r2SCAN+rVV10 run on CsAu3Ga2Sb2(001) slab (space group No. 115) finished: surface energy per unit area = 0.36 J/m2
r2SCAN meta-GGA run on ThIr3B2(10-11) slab (space group No. 191) finished: surface energy per unit area = 1.75 J/m2
r2SCAN+rVV10 run on InSnAsO6(0001) slab (space group No. 149) finished: surface energy per unit area = 1.38 J/m2
DFT (PBE) run on CsLiIr4B4(001) slab (space group No. 123), different surface termination finished: surface energy per unit area = 0.61 J/m2
DFT (PBE) run on L12 TiNi3(221) slab, spin-restricted finished: surface energy per unit area = 2.33 J/m2
r2SCAN+rVV10 run on Zr4Te3(001) slab (space group No. 12) finished: surface energy per unit area = 0.61 J/m2
r2SCAN meta-GGA run on LaLu7Ir8 (space group P4/mmm), (001) surface, another cut finished: surface energy per unit area = 2.18 J/m2
r2SCAN meta-GGA run on CsCl-type TiBe(210) slab finished: surface energy per unit area = 2.83 J/m2
r2SCAN meta-GGA run on TaSbO5(11-1) slab (space group No. 2) finished: surface energy per unit area = 1.23 J/m2
DFT (PBE) run on LaAl3Ge (space group I4mm), (110) surface finished: surface energy per unit area = 0.74 J/m2
DFT (PBE) run on CsSn2(0001) slab (space group No. 164), different surface termination finished: surface energy per unit area = 0.32 J/m2
rev-vdW-DF2 run on AgSnF7(001) slab (space group No. 2) finished: surface energy per unit area = 0.11 J/m2
r2SCAN meta-GGA run on BaPtGe (space group P213), (210) surface finished: surface energy per unit area = 0.87 J/m2
vdW-DF3-opt2 run on Cs2NaBiCl6 (space group Fm-3m), (110) surface, another cut (remark: may be polar) finished: surface energy per unit area = 0.73 J/m2
r2SCAN meta-GGA run on CsBa2PtAg5(0001) slab (space group No. 187) finished: surface energy per unit area = 0.32 J/m2
DFT (PBE) run on KPa4Sb5(0001) slab (space group No. 166), different surface termination finished: surface energy per unit area = 0.54 J/m2
r2SCAN meta-GGA run on AcSi2P2N7 (space group Pmn21), (010) surface finished: surface energy per unit area = 1.75 J/m2
DFT (PBE) run on inverse perovskite La3InN(100) slab finished: surface energy per unit area = 0.80 J/m2
r2SCAN meta-GGA run on CeRh3B2(11-21) slab (space group No. 191) finished: surface energy per unit area = 1.86 J/m2
r2SCAN+rVV10 run on cubic scandium trihydride(111) slab, different surface termination finished: surface energy per unit area = 0.67 J/m2
r2SCAN+rVV10 run on A15 Ti3Hg(110) slab finished: surface energy per unit area = 2.48 J/m2
r2SCAN+rVV10 run on RaBeSe2(110) slab (space group No. 14) finished: surface energy per unit area = 0.51 J/m2
r2SCAN+rVV10 run on SrGaGeH (space group P3m1), (11-20) surface finished: surface energy per unit area = 0.99 J/m2
r2SCAN+rVV10 run on NbAsS2 (space group R-3m), (0001) surface finished: surface energy per unit area = 0.19 J/m2
r2SCAN+rVV10 run on Zr2RePd(110) slab (space group No. 225) finished: surface energy per unit area = 2.20 J/m2
r2SCAN+rVV10 run on β-gallium selenide(0001) slab (space group No. 194) finished: surface energy per unit area = 0.12 J/m2
DFT (PBE) run on Pt2Au(111) slab (space group No. 227), different surface termination (remark: perhaps lowered by a distortion) finished: surface energy per unit area = 0.99 J/m2
r2SCAN+rVV10 run on TlHfS2(0001) slab (space group No. 156) finished: surface energy per unit area = 0.31 J/m2
r2SCAN+rVV10 run on BaGa2SiTe6(100) slab (space group No. 97) finished: surface energy per unit area = 0.28 J/m2
DFT (PBE) run on CeRh3(110) slab (space group No. 221) finished: surface energy per unit area = 1.75 J/m2
DFT (PBE) run on Li2Pt(10-10) slab (space group No. 191) finished: surface energy per unit area = 0.73 J/m2
DFT (PBE) run on NbRh (space group Pmma), (100) surface finished: surface energy per unit area = 2.13 J/m2